| compound | space group | case | method | remark | result |
|---|---|---|---|---|---|
| monoclinic gallium sesquioxide | - | chromium at the gallium position, charge +2, spin 1/2, on the Ga site with 4 O at a mean 1.84 Å, about Cs symmetry, nucleus: O with 1 Cr at 1.67 Å and 2 Ga at 2.14 to 2.15 Å, 1.67 Å from the atom with the most spin | r2SCAN on HSE06 geometries | - | ¹⁷O quadrupole coupling constant 3.81 MHz; integrated spin magnetization in the atom's Voronoi volume 0.005 electrons |
| gas-phase EI fragmentation pathway MoOClI + e⁻ → MoOCl + I⁺ + 2e⁻ | - | - | PBE0-D3(BJ)//ωB97X-D3(BJ) | not checked against measurements; includes a large, rough spin-orbit shift | thermodynamic threshold energy at 0 K 13.46 eV |
| atomic S adsorbed on Si(111), with one H on each top Si atom | - | adsorbate density 0.87 nm^-2 | r2SCAN+rVV10 | at best metastable, as a reacted form is lower in r2SCAN+rVV10; a bond of the surface opens | adsorption-induced deformation energy of the surface 2.25 eV; interaction energy of the strained adsorbate and surface in the distortion/interaction analysis -5.30 eV; E_ads,nl (nonlocal dispersion part of the adsorption energy) -0.15 eV; change in zero-point energy upon adsorption 0.05 eV; highest-frequency harmonic mode of the adsorbate 565 cm-1 |
| C (carbon) | Fd-3m, #227 | substitutional lanthanum | HSE | not converged with the cell's size; not checked against measurements | zero-phonon line for hole capture in charge state -1 2.75 eV; reorganisation energy λ for hole capture by a centre of charge -1 0.38 eV; average phonon energy for hole capture in charge state -1 62 meV; lower-bound Huang-Rhys factor for capture of a hole by the defect with charge -1 6.2; classical barrier height Eb for nonradiative h⁺ capture at q = -1 3.71 eV; emission peak energy for radiative hole capture in charge state -1 2.37 eV |
| gas-phase dissociative ionization e⁻ + TaCl4(acac) → TaCl3(acac)⁺ + Cl + 2 e⁻ | - | acac: acetylacetonato | PBE0-D3(BJ)//ωB97X-D3(BJ) | not checked against measurements | thermodynamic threshold energy at 0 K 9.92 eV |
| fragmentation of gaseous CClBr⁺ to CCl⁺ and a neutral Br atom | - | - | ωB97M-V//ωB97X-D3(BJ) | not checked against measurements | energy change on dissociation at 0 K 2.37 eV |
| an isolated pair of neutral P and Kr atoms | - | lowest electronic state found, head-on collision, by centre-of-mass energy | scalar-relativistic ωB97M-V | not checked against measurements | minimum interatomic separation R_min in a collision at 1000 eV 0.517 Å; minimum interatomic separation R_min in a collision at 3000 eV 0.3395 Å |
| near-interface C_O plus F in an a-HfO2/a-In2O3 stack | - | distance from interface 1 into the amorphous In2O3: 6.4 Å | r²SCAN | one site in one model; shallow levels aren't counted; includes a wider rearrangement of the stack | most stable charge state over the full EF range of the a-In2O3 bandgap 3 e |
| H_i defect in amorphous In-Ga-Zn oxide, cation ratio In:Ga:Zn = 2:1:2 | - | N = 161 atoms, sample 6, EF − E_CBM = 0, with respect to ½H2 | DD-PBE0 | a learned potential made the glass; the activation energy is too high, to judge by measurements | ΔEf(min) + ΔEm(long-range) for charge state +1 0.62 eV |
| otherwise clean, siloxane-terminated (0001) surface of α-quartz SiO2 at an adsorbed HF coverage of 3.5 nm⁻² | - | in-plane supercell area: 1.44 nm2 | r2SCAN+rVV10 | a rebuilt layer, which a real surface needn't reach | E_VBM − E_vac for the upper half of the slab -8.39 eV; CBM of the slab's upper half vs. vacuum -1.92 eV |
| Ag (metallic silver) | Fm-3m, #225 | Al_Ag at the unstable stacking fault along the 1/6[11-2] slip path on (111) | r²SCAN | - | net atomic charge of Al from Bader analysis, site nearest the fault plane 1.00 e; dNN(Al), site closest to fault plane 2.791 Å; Q_Bader(Al), far from the fault 0.97 e; shortest interatomic distance to Al at a site far from the fault 2.873 Å; relaxation volume far from the fault -2.4 Å³ |
| 180° domain wall of (100) orientation in Hf0.5Zr0.5O2 in its polar orthorhombic Pca2_1 structure | - | with the tetragonal pattern kept and the polar layers in register, cations ordered in planes that alternate along c, at -3% biaxial strain across the polar axis | HSE06 on r2SCAN+rVV10 geometries | not checked against measurements; the cell's two walls differ | domain wall formation energy (DWE) 265 mJ/m²; coherent domain-wall motion barrier per step, with O kept in its cation tetrahedron 62.7 mJ/m² |
| PtPb3Bi | P42/mnm | r2SCAN structure | LAK | without dispersion, so weakly bound layers or chains may lie too far apart | mean Fermi velocity vF 6.75 ×10⁵ m/s |
| fourth transition state in the aqueous cleavage of the Si-O bond of Si(OH)F2-OSiH3 (a cluster model of SiO2) by water (helped by H2PO4⁻) | - | 3 further explicit waters, etchant at 1 mol/L, associative path; at this point: Si-O breaks | B3LYP-D4/C-PCM | - | Si–O_LG distance (LG: leaving group) 2.156 Å; imaginary frequency magnitude 121 cm-1 |
| dissociation of SiH3(NC4H8) into SiH2(NC4H8) and H in the gas phase | - | ligand: pyrrolidino | PBE0-D3(BJ)//ωB97X-D3(BJ) | not checked against measurements | bond dissociation energy at 0 K 3.55 eV |
| α-Al2O3 | R-3c | P on Al's site, charge -3, spin 1/2, about C1 symmetry, nucleus: Al with 6 O at 1.83 to 1.98 Å, 4.49 Å from the atom with the most spin | HSE | this charge is never the stable one; the isotropic part lacks core polarization | ²⁷Al Fermi contact coupling A_iso 19.2 MHz; ²⁷Al dipolar hyperfine coupling b (A∥ = a_iso + 2b) 1.21 MHz |
| gaseous RuCpEt | - | name: (cyclopentadienyl)(ethyl)ruthenium | ωB97X-D3(BJ) | - | Hirshfeld charge of the ruthenium atom 0.29 e; net Hirshfeld charge on the C₅H₅ ligand -0.15 e; Hirshfeld partial charge on the ethyl (Et) ligand -0.14 e |
| amorphous Si3N4 surface with 4.3 NH2 nm⁻² and 4.3 NH nm⁻² | - | reaction [C2H3O2]* + Ru(cymene)(chd) → [C2H3O2]Ru(cymene)* + chd (Ru(cymene)(chd) = (1,3-cyclohexadiene)(p-cymene)ruthenium) at a full inhibitor layer of acetic acid (bound by AcOH + NH2* → C2H3O2* + NH3; 4.3 per nm²), less one molecule per cell,, 1.16 nm² periodic slab model | r2SCAN+rVV10 | not checked against measurements; from a constrained structure, not a true saddle; its edge-sharing tetrahedra may be unusually reactive; one patch of a glass that a learned potential made; the slab has a lower form; the true top may be higher | ETS relative to the separated reactants 2.26 eV; surface reaction barrier starting from the adsorbed state 3.33 eV |
| hydroxylated m-ZrO2(-111) slab carrying 4.5 bridging OH per nm² | - | reaction Hf(NMe2)4 → Hf(NMe2)3* + NMe2* (Hf(NMe2)4 = tetrakis(dimethylamido)hafnium), in-plane cell area 1.33 nm², pressure of the gas 10 Pa | transition-state theory on r2SCAN+rVV10 | this method missed its lab check on sticking probabilities; includes a rearrangement of the surface; with estimated vibrations | log10 of the prefactor of the reaction from the adsorbed state in s⁻¹ at 250 °C 13.2; log10 of the forward rate constant from the adsorbed state (s⁻¹) at 250 °C 0.7 |
| third transition state in the aqueous cleavage of the Si-N bond of Si(NH2)2F-NHSiH3 (a cluster model of silicon nitride) by F⁻ | - | 6 further explicit waters, etchant at 1 mol/L, associative path; at this point: H transfer | ωB97M-V/SMD//B3LYP-D4 | - | Si-N Wiberg bond order (bond to the leaving group) 0.69; IAO net charge q(Si) of the central atom 1.79 e; net atomic charge of the leaving N from IAO population analysis -1.16 e |
| clean W(110) | - | reaction Mo(NtBu)2(NMe2)2 → Mo(NtBu)(NMe2)2* + NtBu* (Mo(NtBu)2(NMe2)2 = bis(tert-butylimido)bis(dimethylamido)molybdenum) at a full inhibitor layer of (dimethylamino)trimethylsilane (bound by SiMe3(NMe2) → SiC5H14N* + ½ H2; 2.0 per nm²), in-plane cell area 1.48 nm², pressure of the gas 10 Pa | transition-state theory on r2SCAN+rVV10 | not checked against measurements; from a constrained structure, not a true saddle; its electronic state is in doubt; the inhibitors move aside, over an unknown barrier; with estimated vibrations | log10 of the prefactor of the reaction from the adsorbed state in s⁻¹ at 250 °C 9.2; log10 of the forward rate constant from the adsorbed state (s⁻¹) at 250 °C -42.8 |
| aqueous-phase ligand substitution step [Ni(H2O)6]²⁺ + C2H3N ⇄ [Ni(C2H3N)(H2O)5]²⁺ + H2O | - | ligand, in any protonation state: acetonitrile | PBE0-D3(BJ)/SMD//B3LYP-D4 with no outer waters | the same calculation in ωB97M-V/SMD missed its lab check; the method's mean absolute error on like measurements is 8.8 log units | log10 of the stability constant at 25 °C 0.8 |
| CoSi2 (cobalt disilicide) | Fm-3m, #225 | interstitial rhenium atom | LAK + defect scattering theory | not checked against measurements | residual resistivity per atomic percent in the dilute limit 17.2 μΩ cm per at.% |
| Mo2C (molybdenum hemicarbide) | Pbcn, #60 | interstitial cobalt diffusion, setting with a shortest and b longest | r²SCAN | not checked against measurements; a lower path may be missing | activation energy for migration within the (010) plane 0.99 eV; migration energy for three-dimensional diffusion 1.27 eV; E_sol of Co at the highest saddle point (μ_Co = E_bulk) 4.52 eV |
| a-Ga-Zn-O (cation ratio Ga:Zn = 1:2) | - | O atom (bonded to 1 Ga and 3 Zn; 3.60 Å from the defect) at an O vacancy holding one H (charge +1; as H on metal; the missing O was bonded to 4 Zn; nearest metals Zn at 1.8 Å, Zn at 2.0 Å, Zn at 2.5 Å, Zn at 3.0 Å and Ga at 3.0 Å) | r²SCAN | not checked against measurements; a learned potential made the glass; without the cell's charged background, about 0.2 eV higher per unit of positive charge; with the core hole its sign may differ | O 1s BE shift (initial state only) vs. mean O BE of the defect-free film 0.52 eV; initial-state O 1s core-level binding energy shift relative to the same atom in the defect-free structure 0.04 eV |
| amorphous InGaZnO4 of low density (5.24 g/cm³) | - | O atom (bonded to 1 Ga and 2 Zn; 3.40 Å from the defect) at an O vacancy holding one H (charge -1; as H on metal; the missing O was bonded to 2 Ga and 2 Zn; nearest metals Ga at 1.8 Å, Zn at 2.5 Å, Ga at 2.9 Å, In at 3.3 Å and Zn at 3.5 Å) | r²SCAN | not checked against measurements; a learned potential made the glass; it may ionize in a larger cell; metals trap two of the electrons, and in HSE06 such forms are almost never as stable as charge +1; includes a lasting rearrangement of the glass; without the cell's charged background, about 0.2 eV higher per unit of positive charge; with the core hole its sign may differ | O 1s BE shift (initial state only) vs. mean O BE of the defect-free film -0.47 eV; initial-state O 1s core-level binding energy shift relative to the same atom in the defect-free structure 0.04 eV |
| Cu replacing Si at a (110) twin boundary in NiSi (MnP-type) | - | 1.47 solute atoms/nm² | RPBE | not checked against measurements | lowest segregation energy relative to the same kind of site in bulk NiSi (negative if bound) -0.60 eV |
| Σ5(740)/(810)[001] asymmetric tilt GB in fcc Rh | - | - | r²SCAN | not checked against measurements | separation work with plain, relaxed crystal surfaces as the final state 3.96 J/m^2; bulk work of separation W_sep for the same planes as the GB 5.52 J/m^2 |
| antipolar orthorhombic Hf0.5Zr0.5O2 (space group Pbca) in which gadolinium and titanium substitute for 6.25% and 3.12% of the cations, respectively, and 1.56% of the oxygen sites are left empty to compensate | - | zero stress, one Zr15Hf14Gd2TiO63 special quasirandom structure (SQS) | DFT-LDA | not checked against measurements | shortest edge length of the pseudo-cubic unit cell 4.999 Å; intermediate pseudocubic lattice parameter 5.022 Å; max(apc, bpc, cpc) 5.205 Å |
| single F_Si defect 2.5 Å beneath the Si-terminated t-WSi2(112) surface | - | - | rev-vdW-DF2 | metastable, as the impurity lies over 1 eV lower away from the site | height of the fluorine atom over the uppermost atoms of the pristine surface -2.94 Å; deviation of the fluorine atom from the regular lattice position 0.59 Å; shortest F–W distance 2.15 Å; shortest F–Si distance 2.45 Å; QTAIM charge of F -0.77 e; Δr_max (host atoms) 0.42 Å |
| Fd-3m germanium host with tin impurities at 3.12% occupancy of the Ge site (1.4×10²¹ cm⁻³) | - | regularly spaced neutral dopants, constrained to the pristine r2SCAN cell, no SO coupling, CBM assigned to the L point | r²SCAN | not checked against measurements | host-band free-carrier count per dopant 0.00 |
| bixbyite diindium trioxide | - | tungsten-nitrogen pair (W_In–N_O), charge +2, on the In site with 6 O at 2.13 to 2.23 Å, atom: N with 1 W at 1.80 Å and 3 In at 2.32 to 2.39 Å, part of the defect | r²SCAN | - | ground-state q_Bader(N) -1.34 e |